DFT results

compound, symmetry, system, functional, remark, result
MoSnN2, R-3m, at 7.5 GPa, PBE, -, density of states N(E) averaged over approximately EF ± 0.2 eV 0.631 states/eV per atom; mean Fermi velocity ⟨vF⟩ 4.051 10⁵ m/s
cubic Laves phase PbAu2, -, "(001) biaxial strain, ε = +0.8%", PET-OMAD-S (machine-learned potential), without LO-TO splitting, highest Γ-point phonon frequency 176 cm-1
rhombohedral Ge3Ga2Te6, R3m, "(0001) biaxial strain, ε = +2%", vdW-DF-cx, -, density of states N(E) averaged over approximately EF ± 0.4 eV 0.342 states/eV per atom; ΔE vs. the undeformed cell 5.923 meV/atom; avg. in-plane stress (+ = tension) 1.654 GPa
AlTaO4, C2/m, -1% biaxial strain in the (001) plane, PBEsol, doubtful, hole effective mass mh* harmonically averaged over directions 2.586 m₀